Simulation summary

We ran OFR2 on Al6Cu3Ru in P3m1 and found that its density of states within about 0.4 eV of the Fermi level is 0.220 states/eV per atom.